Compound; Symmetry; Case; Functional; Remark; Result
InGaZnO4; P2/m, no. 10; O interstitial paired with an O interstitial, Ga and Zn ordered in rows, charge -2, on the O site with 2 Ga at 1.89 to 1.90 Å and 2 Zn at 1.99 to 2.34 Å, atom: Zn with 6 O at 1.98 to 2.48 Å, 2.1 Å from the defect; PBEsol ΔSCF on r²SCAN geometries; such values missed their lab check, which had only other elements; core-level Zn 2p binding-energy shift (relative to the perfect crystal) -0.88 eV
amorphous In-Ga-Zn oxide (In:Ga:Zn = 3:2:1); -; "O atom (bonded to 3 In and 1 Ga; 3.21 Å from the defect) at an O vacancy (charge +2; the missing O was bonded to 2 In and 1 Ga; nearest metals In at 2.0 Å, In at 2.4 Å, Ga at 2.6 Å, Ga at 3.0 Å and Ga at 3.4 Å)"; DFT (r2SCAN); "not checked against measurements; a learned potential made the glass; without the cell's charged background, about 0.2 eV higher per unit of positive charge; with the core hole its sign may differ"; "initial-state O 1s binding-energy shift (relative to its element's mean in the defect-free film) 0.22 eV; initial-state O 1s binding-energy shift (relative to the same atom without the defect) -0.09 eV"
HfGeTe; P4/nmm, no. 129; r²SCAN geometry; DFT (PBEsol); -; "ballistic conductance per area (across the (001) plane) 0.0669 ×10¹⁵ S/m²; ballistic conductance per area (across the (100) plane) 0.315 ×10¹⁵ S/m²; ballistic conductance per area (across the (110) plane) 0.294 ×10¹⁵ S/m²; ballistic conductance per area (across the (101) plane) 0.298 ×10¹⁵ S/m²; ballistic conductance per area (across the (111) plane) 0.285 ×10¹⁵ S/m²"
dissociation of adsorbed SiH2N(CH3)2 into SiHN(CH3)2* and H* on Si-terminated C54 TiSi2(111); -; -; optB88-vdW//rev-vdW-DF2; not checked against measurements; reaction energy (each species adsorbed separately) 0.21 eV
an isolated pair of neutral Sc and Tc atoms; -; lowest electronic state found, head-on collision, by centre-of-mass energy; scalar-relativistic Hartree-Fock; not checked against measurements; distance of closest approach (at 3000 eV) 0.3978 Å
HfO2(001) (monoclinic phase, bare surface); -; etch step CCl4(g) → CCl3 (near the surface, with no covalent bond to it) + Cl (on 2 Hf), where the CCl3 is held as a cation (CCl4 breaking its C-Cl bond), surface area of 1.06 nm² per cell; transition-state theory on rev-vdW-DF2//r²SCAN+rVV10; "not checked against measurements; the surface is metastable, as it has a lower form"; "log10 of the rate of crossing the barrier in s⁻¹ (from the gas at 1 Torr, per free site, 25 °C) 0.4; log10 of the rate of crossing the barrier in s⁻¹ (from the gas at 1 Torr, per free site, 250 °C) 1.0; log10 of the rate of crossing the barrier in s⁻¹ (from the gas at 1 Torr, per free site, 600 °C) 1.6; log10 of the rate constant of crossing the barrier in s⁻¹ (from the adsorbed state, 25 °C) 3.9; log10 of the rate constant of crossing the barrier in s⁻¹ (from the adsorbed state, 250 °C) 7.7; log10 of the rate constant of crossing the barrier in s⁻¹ (from the adsorbed state, 600 °C) 9.7"
P42/nmc tetragonal Hf0.5Zr0.5O2, Y on 6.25% of cation sites, compensating O vacancies on 1.56% of O sites; -; epitaxially strained to the (001) plane of the polar phase at +1% biaxial strain, in its own lowest-energy orientation, single Hf15Zr15Y2O63 SQS; DFT-LDA; "not checked against measurements; the tetragonal cell is distorted, and is tetragonal only on average"; computed band gap (counting any defect levels) 4.05 eV
amorphous InGaZnO_x (In/Ga/Zn molar ratio 3/1/1); -; O atom (bonded to 3 In and 1 Ga at 1.99 to 2.24 Å), sample 4, generated by quenching, no defect introduced; LAK on r²SCAN geometries; "such values missed their lab check; a learned potential made the glass"; quadrupole coupling C_Q of ¹⁷O -1.19 MHz
*NH2N → *NH2 + *N over Ir(111); -; -; rev-vdW-DF2; -; "N-N distance in the transition state (breaking bond) 2.06 Å; magnitude of the transition state's imaginary frequency (rigid slab) 352 cm-1; net Bader charge on the adsorbate in the transition state -0.62 e; zero-point correction to the forward barrier -0.07 eV"
α-cristobalite SiO2(101) (4.9 single silanols per nm²) with adsorbed H2Se; -; undissociated, 0.61 molecules/nm²; ωB97M-V//r²SCAN+rVV10; the same calculation in r2SCAN+rVV10 missed its lab check; adsorption energy (negative if bound) -0.37 eV
reaction Al(N(CH3)2)2Cl* → Al(N(CH3)2)Cl* + N(CH3)2* on RhAl(110); -; -; non-spin-polarized r²SCAN+rVV10//rev-vdW-DF2 in VASP; "the same calculation in rev-vdW-DF2 missed its lab check; these minima needn't be the lowest"; "forward barrier from the local minimum just before the transition state 0.704 eV; reverse barrier from the local minimum just after the transition state 0.589 eV"
dimerized Si(100) (2×1) with a monolayer of H, one on each dimer atom; -; "surface Si atom (bonded to H and 2 Si, and to O of the adsorbate; 0.1 Å above the adsorbate-free surface's top heavy atom) beside reacted EtCOOH (inserted into a surface Si-Si bond), coverage 0.85 × 10¹⁴ cm⁻²"; HSE06 ΔSCF on r²SCAN+rVV10 geometries; other products may be lower; "core-level Si 2p3/2 binding energy (from the vacuum level of the adsorbate-free surface, calibrated to one measured line) 105.04 eV; core-level Si 2p3/2 binding-energy shift (relative to the substrate's own line) 1.13 eV"
O vacancy close to the o-Hf0.5Zr0.5O2(100)/a-Al2O3 heterointerface; -; 0.0 Å from interface 1 in a-Al2O3, coordinated by 2 Al, 1 Hf and 1 Zr; hybrid DFT (HSE06); "one site in one model; this method missed its lab check"; "vertical level above valence band of orthorhombic Hf0.5Zr0.5O2 (charge +1 to 0) 5.50 eV; relaxation energy after the vertical transition (charge +1 to 0) 1.01 eV; vertical level above valence band of orthorhombic Hf0.5Zr0.5O2 (charge 0 to +1) 3.33 eV; relaxation energy after the vertical transition (charge 0 to +1) 1.16 eV; mass-weighted displacement ΔQ between the charge states (+1/0) 3.0 amu^½ Å"
clean (10-10)-oriented AlN surface; -; C atom (bonded to 3 H and Al, and to Al of the surface) of intact adsorbed AlMe2Cl, coverage 1.08 × 10¹⁴ cm⁻²; r²SCAN on r²SCAN+rVV10 geometries; at best metastable, as a reacted form is lower; "Bader charge of C (ground state) -0.87 e; Bader charge of C (with the core hole, counting its charge) -1.46 e; adsorbate's gain of Bader electrons with the core hole (which overstates the charge transfer) 0.17"
gas-phase protolysis Rh(C2H4)2Cp + N2H4 → Rh(NH2NH)(C2H4)2 + CpH; -; -; PBE0-D3(BJ)//ωB97X-D3(BJ); the same calculation in ωB97M-V missed its lab check on transition metals' reaction enthalpies; reaction enthalpy at 298 K 124.3 kJ/mol
neutral hydrolysis of the Ge–H bond of SiGe in aqueous media (cluster model: GeH(SiH3)2–H); -; in neat water with 3 additional explicit waters, direct route without adduct formation; PBE0-D3(BJ)/SMD//B3LYP-D4; "this method missed its lab check; the change with temperature is unreliable; ωB97M-V's barriers for Ge and SiGe are far above those from measured etch rates"; "log10 of the Eyring rate per bond in s⁻¹ (80 °C, in pure water) -14.7; log10 of the Eyring rate per bond in s⁻¹ (160 °C, in pure water) -11.2"